Computed values

r2SCAN+rVV10 gives ThAl2 (space group P6/mmm) a N(E) within ~0.2 eV of E_F of 0.200 states/eV per atom and a mean Fermi velocity ⟨v_F⟩ of 4.471 10⁵ m/s. SevenNet-0 (machine-learned potential) predicts that Ca2SbF (space group P4/mmm) has a formation enthalpy of -2.1 eV per atom. PW91 gives the W-Nb compound WNb3 (space group P4/mmm) a N(E) within ~0.2 eV of E_F of 1.084 states/eV per atom and a mean Fermi velocity ⟨v_F⟩ of 5.602 10⁵ m/s. rSCAN gives manganese aluminum carbide (Mn3AlC) (space group Pm-3m) (nonmagnetic calculation) (remark: doubtful: it includes the strain energy of another functional's geometry) a total energy relative to the ferromagnetically initialized calculation of 396.7 meV per Mn atom.